Relaxed structures from a DFT study of the etch step (*O)2(*SiCl)SiCl + Cl(g) → (*O)2SiCl2 + *SiCl• (Cl• breaking the Si-Si dimer bond; O inserted in two of its back bonds) on Si(100)-(2×1), with one Cl on each dimer atom

They can include metastable forms and reference structures, such as a clean host or a free molecule. Learned potentials proposed many of the starting structures, and made any amorphous part.

A slab (Cl9H16O2Si56, net moment 1 μB), relaxed in r2SCAN+rVV10 with the first 32 atoms held:
83
Lattice="10.8715 0 0 0 10.8715 0 0 0 27.5" pbc="T T F"
H 0.805 0.805 6.004
H 6.24 0.804 6
H 1.913 1.913 6.004
H 7.35 1.914 6
H 3.523 3.523 6.004
H 8.958 3.522 6
H 4.63 4.63 6.004
H 10.068 4.632 6
H 0.804 6.24 6
H 6.241 6.241 6.004
H 1.914 7.35 6
H 7.348 7.348 6.004
H 3.522 8.958 6
H 8.959 8.959 6.004
H 4.632 10.068 6
H 10.066 10.066 6.004
Si 0 0 6.927
Si 5.436 0 6.927
Si 2.718 2.718 6.927
Si 8.154 2.718 6.927
Si 0 5.436 6.927
Si 5.436 5.436 6.927
Si 2.718 8.154 6.927
Si 8.154 8.154 6.927
Si 4.077 1.359 8.286
Si 9.513 1.359 8.286
Si 1.359 4.077 8.286
Si 6.795 4.077 8.286
Si 4.077 6.795 8.286
Si 9.513 6.795 8.286
Si 1.359 9.513 8.286
Si 6.795 9.513 8.286
Si 8.13 0.024 9.642
Si 5.448 2.712 9.642
Si 10.851 2.735 9.637
Si 8.156 5.422 9.645
Si 2.699 5.458 9.641
Si 0.042 8.118 9.64
Si 5.417 8.171 9.646
Si 2.742 10.846 9.649
Si 1.363 1.363 10.926
Si 4.075 4.096 10.936
Si 9.529 9.505 10.893
Si 9.49 4.064 11.049
Si 6.775 6.793 10.954
Si 6.782 1.375 11.063
Si 1.381 6.784 11.09
Si 4.087 9.503 11.084
Si 2.72 2.736 12.248
Si 8.178 8.158 12.229
Si 0.005 10.855 12.226
Si 5.404 5.443 12.306
Si 10.849 5.412 12.428
Si 5.429 0.027 12.465
Si 8.131 2.725 12.471
Si 2.748 8.141 12.508
Si 9.525 1.237 13.678
Si 3.995 1.437 13.727
Si 1.251 3.878 13.678
Si 9.471 6.844 13.694
Si 1.313 9.576 13.704
Si 6.972 9.568 13.667
Si 6.723 4.151 13.751
Si 4.324 6.915 13.815
Si 2.193 0.501 14.937
Si 0.395 2.101 14.892
O 2.018 4.625 14.916
Si 7.693 5.955 14.94
Si 6.164 7.818 14.903
Si 10.425 8.61 14.911
Si 8.746 10.334 14.949
Si 5.054 3.085 15.03
O 3.891 6.213 15.248
Si 3.435 4.719 15.69
Cl 5.888 2.234 16.709
Cl 10.797 2.737 16.788
Cl 0.104 8.064 16.809
Cl 5.686 8.404 16.825
Cl 2.691 0.067 16.874
Cl 8.143 5.469 16.883
Cl 8.369 10.744 16.923
Cl 3.185 4.564 17.678
Cl 3.498 7.994 18.543

A slab (Cl9H16O2Si56, net moment 1 μB), relaxed in r2SCAN+rVV10 with the first 32 atoms held:
83
Lattice="10.8715 0 0 0 10.8715 0 0 0 27.5" pbc="T T F"
H 0.805 0.805 6.004
H 6.24 0.804 6
H 1.913 1.913 6.004
H 7.35 1.914 6
H 3.523 3.523 6.004
H 8.958 3.522 6
H 4.63 4.63 6.004
H 10.068 4.632 6
H 0.804 6.24 6
H 6.241 6.241 6.004
H 1.914 7.35 6
H 7.348 7.348 6.004
H 3.522 8.958 6
H 8.959 8.959 6.004
H 4.632 10.068 6
H 10.066 10.066 6.004
Si 0 0 6.927
Si 5.436 0 6.927
Si 2.718 2.718 6.927
Si 8.154 2.718 6.927
Si 0 5.436 6.927
Si 5.436 5.436 6.927
Si 2.718 8.154 6.927
Si 8.154 8.154 6.927
Si 4.077 1.359 8.286
Si 9.513 1.359 8.286
Si 1.359 4.077 8.286
Si 6.795 4.077 8.286
Si 4.077 6.795 8.286
Si 9.513 6.795 8.286
Si 1.359 9.513 8.286
Si 6.795 9.513 8.286
Si 8.129 0.023 9.643
Si 5.449 2.712 9.649
Si 10.853 2.746 9.633
Si 2.698 5.454 9.645
Si 0.032 8.117 9.642
Si 5.433 8.149 9.636
Si 2.731 10.866 9.616
Si 8.157 5.422 9.678
Si 1.347 1.356 10.909
Si 4.067 4.088 10.95
Si 9.506 9.487 10.902
Si 6.731 6.758 11.011
Si 4.103 9.538 10.987
Si 6.796 1.381 11.069
Si 9.556 4.094 11.081
Si 1.377 6.786 11.09
Si 10.845 0 12.211
Si 2.726 2.69 12.235
Si 8.174 8.121 12.248
Si 8.158 2.764 12.442
Si 5.298 5.439 12.408
Si 2.742 8.239 12.377
Si 5.438 10.85 12.42
Si 0.059 5.417 12.537
Si 9.501 1.26 13.668
Si 4.005 1.358 13.682
Si 6.746 4.15 13.748
Si 6.889 9.467 13.673
Si 1.297 9.585 13.658
Si 1.376 3.825 13.77
Si 9.472 6.84 13.757
Si 4.117 7.011 13.821
Si 2.202 0.463 14.918
Si 0.396 2.057 14.917
Si 5.242 2.858 14.941
Si 10.383 8.694 14.884
Si 8.655 10.35 14.892
O 2.422 4.258 14.99
Si 7.661 5.956 14.976
Si 6.027 7.744 14.96
O 3.039 6.707 15.061
Si 2.767 5.44 16.021
Cl 5.997 1.997 16.64
Cl 2.748 0.006 16.848
Cl 10.784 2.55 16.855
Cl 8.162 5.468 16.915
Cl 5.54 8.358 16.865
Cl 10.856 8.524 16.875
Cl 8.323 10.699 16.889
Cl 4.427 5.024 17.118
Cl 1.273 5.691 17.332

A slab (Cl9H16O2Si56, net moment 1 μB), relaxed in r2SCAN+rVV10 with the first 32 atoms held:
83
Lattice="10.8715 0 0 0 10.8715 0 0 0 27.5" pbc="T T F"
H 0.805 0.805 6.004
H 6.24 0.804 6
H 1.913 1.913 6.004
H 7.35 1.914 6
H 3.523 3.523 6.004
H 8.958 3.522 6
H 4.63 4.63 6.004
H 10.068 4.632 6
H 0.804 6.24 6
H 6.241 6.241 6.004
H 7.348 7.348 6.004
H 1.914 7.35 6
H 3.522 8.958 6
H 8.959 8.959 6.004
H 4.632 10.068 6
H 10.066 10.066 6.004
Si 0 0 6.927
Si 5.436 0 6.927
Si 2.718 2.718 6.927
Si 8.154 2.718 6.927
Si 0 5.436 6.927
Si 5.436 5.436 6.927
Si 2.718 8.154 6.927
Si 8.154 8.154 6.927
Si 4.077 1.359 8.286
Si 9.513 1.359 8.286
Si 1.359 4.077 8.286
Si 6.795 4.077 8.286
Si 4.077 6.795 8.286
Si 9.513 6.795 8.286
Si 1.359 9.513 8.286
Si 6.795 9.513 8.286
Si 8.129 0.023 9.643
Si 5.449 2.712 9.648
Si 10.853 2.747 9.633
Si 2.698 5.454 9.645
Si 0.033 8.116 9.642
Si 5.434 8.15 9.637
Si 2.731 10.866 9.615
Si 8.157 5.423 9.677
Si 1.347 1.356 10.908
Si 4.067 4.087 10.95
Si 9.506 9.487 10.902
Si 6.732 6.758 11.012
Si 4.102 9.539 10.988
Si 6.796 1.382 11.069
Si 9.555 4.096 11.081
Si 1.378 6.786 11.09
Si 10.846 -0.001 12.211
Si 2.726 2.689 12.233
Si 8.175 8.12 12.25
Si 8.159 2.765 12.441
Si 5.299 5.438 12.408
Si 2.741 8.238 12.378
Si 5.437 10.852 12.42
Si 0.059 5.417 12.538
Si 9.502 1.261 13.666
Si 4.006 1.362 13.684
Si 6.747 4.151 13.749
Si 6.888 9.467 13.671
Si 1.297 9.585 13.659
Si 1.375 3.824 13.768
Si 9.474 6.842 13.762
Si 4.119 7.01 13.821
Si 2.205 0.463 14.917
Si 0.398 2.055 14.917
Si 5.24 2.865 14.944
Si 10.381 8.701 14.889
Si 8.651 10.354 14.889
O 2.424 4.258 14.983
Si 7.661 5.956 14.976
Si 6.028 7.743 14.959
O 3.042 6.707 15.061
Si 2.752 5.443 16.018
Cl 5.979 2.015 16.655
Cl 2.753 0.004 16.846
Cl 10.786 2.543 16.857
Cl 8.154 5.466 16.917
Cl 5.541 8.351 16.865
Cl 10.848 8.553 16.884
Cl 8.308 10.712 16.881
Cl 4.386 5.023 17.148
Cl 1.227 5.702 17.291

A slab (Cl9H16O2Si56, net moment 1 μB), relaxed in r2SCAN+rVV10 with the first 32 atoms held:
83
Lattice="10.8715 0 0 0 10.8715 0 0 0 27.5" pbc="T T F"
H 0.805 0.805 6.004
H 6.24 0.804 6
H 1.913 1.913 6.004
H 7.35 1.914 6
H 3.523 3.523 6.004
H 8.958 3.522 6
H 4.63 4.63 6.004
H 10.068 4.632 6
H 0.804 6.24 6
H 6.241 6.241 6.004
H 1.914 7.35 6
H 7.348 7.348 6.004
H 3.522 8.958 6
H 8.959 8.959 6.004
H 4.632 10.068 6
H 10.066 10.066 6.004
Si 0 0 6.927
Si 5.436 0 6.927
Si 2.718 2.718 6.927
Si 8.154 2.718 6.927
Si 0 5.436 6.927
Si 5.436 5.436 6.927
Si 2.718 8.154 6.927
Si 8.154 8.154 6.927
Si 4.077 1.359 8.286
Si 9.513 1.359 8.286
Si 1.359 4.077 8.286
Si 6.795 4.077 8.286
Si 4.077 6.795 8.286
Si 9.513 6.795 8.286
Si 1.359 9.513 8.286
Si 6.795 9.513 8.286
Si 8.131 0.025 9.643
Si 0.004 2.72 9.637
Si 5.442 2.705 9.649
Si 8.16 5.423 9.615
Si 2.699 5.456 9.645
Si 0.037 8.122 9.642
Si 5.407 8.172 9.633
Si 2.731 10.869 9.677
Si 4.066 4.087 10.95
Si 6.798 6.807 10.908
Si 9.538 9.52 10.902
Si 1.395 1.422 11.012
Si 9.487 4.052 10.987
Si 6.772 1.358 11.069
Si 1.368 6.777 11.09
Si 4.059 9.47 11.08
Si 5.464 5.428 12.234
Si 8.154 8.18 12.211
Si 0.033 10.851 12.25
Si 8.174 2.717 12.42
Si 2.715 2.856 12.407
Si 10.786 5.413 12.378
Si 5.389 10.868 12.442
Si 2.737 8.096 12.537
Si 9.558 1.265 13.672
Si 4.002 1.408 13.748
Si 6.792 4.147 13.683
Si 9.44 6.857 13.658
Si 6.893 9.524 13.667
Si 1.143 4.036 13.821
Si 4.329 6.779 13.768
Si 1.313 9.552 13.761
Si 5.287 2.915 14.945
Si 7.69 5.949 14.917
Si 6.097 7.757 14.917
Si 10.326 8.643 14.887
Si 8.672 10.374 14.89
Si 2.198 0.493 14.976
Si 0.41 2.126 14.959
O 3.893 5.731 14.983
O 1.445 5.113 15.062
Si 2.71 5.399 16.019
Cl 6.143 2.166 16.648
Cl 8.147 5.402 16.847
Cl 10.672 2.614 16.864
Cl 5.61 8.24 16.856
Cl 10.478 8.172 16.88
Cl 8.32 10.713 16.885
Cl 2.686 10.87 16.917
Cl 3.131 3.761 17.142
Cl 2.456 6.919 17.3

A slab (Cl9H16O2Si56, net moment 1 μB), relaxed in r2SCAN+rVV10 with the first 32 atoms held:
83
Lattice="10.8715 0 0 0 10.8715 0 0 0 27.5" pbc="T T F"
H 0.805 0.805 6.004
H 6.24 0.804 6
H 1.913 1.913 6.004
H 7.35 1.914 6
H 3.523 3.523 6.004
H 8.958 3.522 6
H 4.63 4.63 6.004
H 10.068 4.632 6
H 0.804 6.24 6
H 6.241 6.241 6.004
H 1.914 7.35 6
H 7.348 7.348 6.004
H 3.522 8.958 6
H 8.959 8.959 6.004
H 4.632 10.068 6
H 10.066 10.066 6.004
Si 0 0 6.927
Si 5.436 0 6.927
Si 2.718 2.718 6.927
Si 8.154 2.718 6.927
Si 0 5.436 6.927
Si 5.436 5.436 6.927
Si 2.718 8.154 6.927
Si 8.154 8.154 6.927
Si 4.077 1.359 8.286
Si 9.513 1.359 8.286
Si 1.359 4.077 8.286
Si 6.795 4.077 8.286
Si 4.077 6.795 8.286
Si 9.513 6.795 8.286
Si 1.359 9.513 8.286
Si 6.795 9.513 8.286
Si 8.129 0.023 9.643
Si 5.449 2.712 9.649
Si 10.853 2.746 9.632
Si 2.698 5.454 9.645
Si 0.032 8.116 9.642
Si 5.433 8.149 9.637
Si 2.731 10.865 9.615
Si 8.157 5.422 9.677
Si 1.347 1.355 10.908
Si 9.506 9.487 10.902
Si 4.066 4.088 10.95
Si 6.731 6.758 11.012
Si 4.102 9.539 10.988
Si 6.796 1.382 11.069
Si 9.556 4.095 11.081
Si 1.377 6.786 11.09
Si 10.845 -0.001 12.211
Si 2.725 2.688 12.234
Si 8.175 8.12 12.249
Si 8.158 2.766 12.442
Si 5.298 5.439 12.408
Si 2.741 8.239 12.378
Si 5.436 10.852 12.421
Si 0.058 5.417 12.538
Si 9.502 1.262 13.666
Si 4.008 1.363 13.685
Si 6.745 4.15 13.749
Si 6.888 9.467 13.671
Si 1.297 9.586 13.658
Si 1.375 3.824 13.769
Si 9.474 6.841 13.761
Si 4.117 7.01 13.822
Si 2.205 0.464 14.917
Si 0.397 2.056 14.918
Si 5.236 2.869 14.947
Si 10.382 8.7 14.887
Si 8.651 10.354 14.889
O 2.426 4.26 14.983
Si 7.661 5.956 14.976
Si 6.027 7.743 14.959
O 3.039 6.709 15.061
Si 2.752 5.444 16.019
Cl 5.985 2.014 16.651
Cl 2.752 0.005 16.846
Cl 10.784 2.54 16.857
Cl 8.156 5.467 16.917
Cl 5.541 8.355 16.864
Cl 10.851 8.549 16.881
Cl 8.31 10.708 16.883
Cl 4.387 5.03 17.149
Cl 1.226 5.696 17.292
